a-SiO2 with 4.1 Si-CH3 groups/nm², etch step (*O)3Si(CH3) + H2O(g) → (*O)3Si(OH) + CH4(g) (H2O replacing CH3), at the Si atom initially coordinated to three O at 1.61, 1.64 and 1.66 Å and one C at 1.84 Å, breaking the 1.84 Å bond, 1.45 nm² supercell / HSE06-D3(BJ)//r2SCAN+rVV10 with a CCSD(T) cluster correction (remark: r2SCAN+rVV10 missed its lab check on barriers; may include the release of crowding strain; one patch of a glass that a learned potential made; one site of one small amorphous model) / activation barrier (from the adsorbed state): 2.43 eV / transition-state energy (relative to the separated reactants): 2.07 eV / reverse barrier (from the adsorbed products): 3.42 eV
bare Si(001)-2×1 surface, reaction C2H2(g) → C2H2* (addition to dangling bonds; one C atom bonds to each site) at neighbouring atoms of two dimers in one row (bare Si and bare Si), periodic surface cell, 2.36 nm² / rev-vdW-DF2//r2SCAN+rVV10 (remark: r2SCAN+rVV10 missed its lab check on barriers; a barrierless path may exist; a higher saddle may lie on the way; a state with two lone dangling bonds may have a lower, spin-polarized form; other bonds change too; the saddle may be that of another motion) / activation barrier (from the start of the path): 0.64 eV / transition-state energy (relative to the separated reactants): -0.54 eV / reverse barrier: 1.98 eV